DFT results

| Compound | Space group | Functional | ρ [g/cm^3] | Energy above the convex hull of competing phases [meV atom⁻¹] | Cohesive energy [eV per atom] | DOS at the Fermi level [per eV per atom] |
|---|---|---|---|---|---|---|
| Ca2Rh2Sn | P4/mbm, #127 | DFT (r2SCAN) | 6.25 | 85 | 4.24 | 0.67 |
| MnCo3Si4 | R3, #146 | DFT (r2SCAN) | 6.61 | 32 | 4.93 | 0.07 |